cubic gallium antimonide, Ni atom occupying a Ga lattice site, total spin moment of 2 μB in the -1 charge state and 1 μB in the -2 charge state | HISS (remark: such values missed their lab check) | emission linewidth at 0 K for electron capture by the -1 charge state 0.09 eV | emission bandwidth at 0 K for hole capture by a center of charge -2 0.09 eV
m-zirconia, Ga atom occupying a Zr lattice site, charge +1, spin 1, about C1 symmetry, nucleus: O with 1 Ga at 2.13 Å and 2 Zr at 2.28 to 2.36 Å, with the most spin | HSE06 (remark: a lower, rearranged state exists) | ¹⁷O HFC principal value A_ii (lowest in magnitude) 39.9 MHz | intermediate-magnitude principal value of the ¹⁷O hyperfine tensor 41.6 MHz | principal component of A(¹⁷O) with the largest absolute value -153 MHz | core correction A_1c to the ¹⁷O Fermi-contact hyperfine coupling 56.0 MHz
amorphous HfSiO4, reaction Si-O + NH3 → Si-NH2 + H-O of one molecule with one Si-O bond, at one 1.62 Å bond picked as typical, with the attacked Si bonded to 4 O, and the leaving O to 2 Si at an angle of 133° to the bond | PBE0-D3(BJ) on r²SCAN+rVV10 geometries (remark: a learned potential made the glass; the search may have missed a lower form) | computed zone-center band gap of the reacted supercell 6.51 eV
Ru [Fm-3m], under a constant hydrostatic pressure of 8 GPa, in tension along [111], other stresses relaxed, stress and strain counted from the hydrostatic state | r²SCAN (remark: past the first instability in r2SCAN) | strain perpendicular to both the pulling direction and [1-10] at 5% axial extension -0.8 % | strain perpendicular to both the pulling direction and [1-10] at 7.5% axial extension -1.2 % | strain perpendicular to both the pulling direction and [1-10] at 10% axial extension -1.5 % | strain perpendicular to both the pulling direction and [1-10] at 12.5% axial extension -1.8 % | strain perpendicular to both the pulling direction and [1-10] at 15% axial extension -2.1 % | strain perpendicular to both the pulling direction and [1-10] at 17.5% axial extension -2.5 %
loss of one H atom from adsorbed CHC to the surface, forming C2* and H*, on Al-terminated Ni2Al3(10-11) | harmonic transition-state theory on RPBE//rev-vdW-DF2 | base-10 logarithm of the forward reaction rate constant in s⁻¹ at 200 °C 2.2 | base-10 logarithm of the forward reaction rate constant in s⁻¹ at 300 °C 4.2 | base-10 logarithm of the forward reaction rate constant in s⁻¹ at 400 °C 5.5 | log10 of the backward rate constant in site⁻¹ s⁻¹ at 300 °C and unit coverages 6.7
post-reaction complex for the gas-phase ligand metathesis Co(CH2CHCH2)(CO)3 + SiH2I2 → CoI(CO)3 + SiH2ICH2CHCH2, spin-zero state | r²SCAN-D4//ωB97X-D3(BJ) (remark: not checked against measurements) | H_rel (298 K, separated reactants as zero) -13.1 kJ/mol
amorphous GaZnO_x (Ga/Zn = 5/1), O atom (bonded to 2 Ga; to 3 Ga without the defect; 1.80 Å from the defect) at interstitial H (charge +1; as a hydroxyl; nearest metals Ga at 2.4 Å, Ga at 2.4 Å, Ga at 2.4 Å, Ga at 2.5 Å and Ga at 2.9 Å) | HSE06 on r²SCAN geometries (remark: such values missed their lab check; a learned potential made the glass; the sign means little, as η is near 1) | NQCC C_Q for ¹⁷O -4.01 MHz
fluorinated monoclinic HfO2(-111), with 18.3 F per nm², reaction Hf(C2H5)* + 3 F* → Hf vacancy + HfF3(C2H5)(g) at a top Hf atom (originally bonded to 6 F; already out on the surface, 6.3 Å from its lattice site), in a rebuilt form of the surface, 1.31 nm² cell | ωB97M-V//r²SCAN+rVV10 (remark: not checked against measurements; the surface has many rebuilt forms, and lower ones may exist; the surface is metastable, as it has a lower form) | energy to desorb the etch product 2.57 eV
OH-covered a-SiO2 with 4.1 OH nm⁻², reaction O-H* + O-SnCl3* → (O)2SnCl2* + HCl (later ligand exchange; following O-H* + SnCl4 → O-SnCl3* + HCl; the grafted Sn is bonded to one O and one OH of the surface), 1.45 nm² surface cell | ωB97M-V//r²SCAN+rVV10 with a CCSD(T) cluster correction (remark: not checked against measurements; one patch of a glass that a learned potential made) | energy change of reaction, final state = separated products 0.82 eV | reaction energy to the adsorbed products, before desorption 0.48 eV | desorption energy of the gaseous product 0.34 eV
bilayer of ZrSSe (Se-Zr-S from the bottom) on ZrSe2 in AbC AcB stacking, stacking order: bottom → top, anions: uppercase, in-plane lattices: strained to match | rev-vdW-DF2 with spin-orbit coupling (remark: not checked against measurements; rough, as the gap is nearly or fully closed) | computed bandgap 0.10 eV
thermal ALD of TiSi2 on Si-terminated C49-TiSi2(021) (axes a < c < b) from TiI4, then SiH3N(CH3)2, doses: 10 Pa for 2 s then 100 Pa for 10 s, with 5 s purges | a mean-field microkinetic model on optB88-vdW//rev-vdW-DF2 (worse than guessing on published processes) (remark: this model missed its lab check; some by-products' volatility is assumed; saturation is unsure, as dense layers rebuild the surface; no growth of TiSi2, with solid C favoured; that may be false, as this functional puts deposition too far uphill) | net areal density of Si atoms added per cycle at 100 °C 0.00 atoms/nm² | net areal density of Ti atoms added per cycle at 100 °C 0.00 atoms/nm² | net areal density of Si atoms added per cycle at 200 °C 0.058 atoms/nm² | net areal density of Ti atoms added per cycle at 200 °C 0.029 atoms/nm²
amorphous In-Ga-Zn oxide (In:Ga:Zn = 1:3:2), Zn atom (bonded to 4 O; 3.67 Å from the defect) at interstitial H (charge -1; as H on metal; nearest metals Zn at 1.7 Å, Zn at 1.7 Å, Ga at 2.6 Å, Ga at 3.0 Å and Zn at 3.6 Å) | HSE06 on r²SCAN geometries (remark: such values missed their lab check; a learned potential made the glass; usually not the lowest form at this charge) | ⁶⁷Zn quadrupole coupling constant (C_Q) 25.0 MHz